Calculated properties

crystal, system, method, remark, Ea from the adsorbed reactant [eV], activation energy of the reverse reaction from the separately adsorbed products [eV]
the reaction N2H4* → 2 NH2* on Ir(111) precovered with 7.8 Cl per nm², 1.03 nm² cell, RPBE//rev-vdW-DF2, "the layer rearranges into a higher form than its reference, and a lower one may exist; the search may have missed a lower arrangement of the layer; the saddle is mainly another motion than the bond's breaking", 1.14, 0.75